Calculated properties

[r2SCAN ΔSCF on r2SCAN+rVV10 geometries] partially F-terminated AlN(0001) (three F to every four top Al atoms), surface Al atom (bonded to 3 N, and to C of the adsorbate; 1.8 Å below the adsorbate-free surface's top heavy atom; one of 2 alike) beside intact adsorbed SiMe3Cl, adsorbed at an areal density of 1.00/nm² (remark: its lab check passed, but had no case like this; the slab has an unscreened polarization field; at best metastable, as a reacted form is lower; a bond of the surface opens): final-state (screening) part of the Al 2p3/2 shift (relative to the substrate's own line) = 0.11 eV